crystal; space group; case; method; remark; result
half-Heusler ZrPdGe; -; -; DFT (PBEsol); -; average volume per atom 18.8 Å3/atom
CsRbLi2Te2; P4mm; -; TASK; -; computed Eg 4.27 eV
triclinic Hg₂MnZnS₂Se₂; P1; -; MACE-MPA-0 (machine-learned potential); -; ΔHf -0.40 eV per atom
tetragonal Sr₄Ti₃O₁₀; I4/mmm; -1% isotropic strain within the (001) plane; r²SCAN+D3(BJ); without LO-TO splitting; ω_max(Γ) 736 1/cm
cubic RuCuGaAl; F4̄3m; -; HSE06 hybrid DFT; without LO-TO splitting; ω_max(Γ) 289 1/cm
trigonal Ca₂SCl₂; P3̄m1; -; HSE06+D3; -; "length of lattice vector a 4.066 Å; c-axis lattice parameter 9.131 Å; ρ_calc 2.326 g/cc; mean nearest-neighbor separation 2.758 Å"
triclinic CsSiTe₃; P1̄; -; PET-OMat-S+D3(BJ) (machine-learned potential); -; lowest ω_opt(Γ) (< 0 if imaginary) 36.29 1/cm
Ba2RuInO6; Fm-3m; -; DFT (PBEsol); not the ground state; magnetization M 0.30 μ_B/atom